1. NH2⁺ + Ni(NH2) + 2e⁻ fragmentation channel of gas-phase Ni(NH2)2 under electron impact: r2SCAN-D4//ωB97X-D3(BJ) (remark: not checked against measurements) thermochemical threshold energy at 0 K 14.50 eV
2. surface reaction CH3CHOH_ads → CH2CHOH_ads + H_ads on single-crystal Co(0001): optB88-vdW//rev-vdW-DF2 (remark: not checked against measurements) reaction energy (each species adsorbed separately) -0.27 eV
3. IGZO (space group P2/m, #10), Au_{Ga}, no cation disorder, net spin moment per supercell 1 μB in charge state +1 and 0 μB in charge state 0: HISS (remark: such barriers missed their lab check, and real ones can be far lower) classical capture barrier from the configuration-coordinate curves (electron capture at charge +1) 0.94 eV, Marcus capture barrier (electron capture at charge +1) 0.97 eV, classical capture barrier from the configuration-coordinate curves (hole capture at charge 0) 0.00 eV, Marcus capture barrier (hole capture at charge 0) 0.00 eV
4. reaction N2H4* → NH2NH* + H* on Ru(0001) precovered with 0.6 cymene per nm², 1.59 nm² cell, cymene: p-cymene: rev-vdW-DF2 (remark: this method missed its lab check on clean surfaces' barriers) activation barrier from the adsorbed reactant 0.85 eV, reverse activation barrier from the separately adsorbed products 1.63 eV